{"formula": "a-InGaZnO4", "case": "O atom (bonded to 3 In and 1 Ga; 3.91 Å from the defect) at an O vacancy (charge +2; the missing O was bonded to 2 In and 1 Ga; nearest metals Ga at 2.1 Å, In at 2.5 Å, In at 2.5 Å, Ga at 2.6 Å and Ga at 3.3 Å)", "xc": "LAK on r2SCAN geometries", "remark": "such values missed their lab check; a learned potential made the glass", "quadrupole coupling C_Q of ¹⁷O [MHz]": -1.29}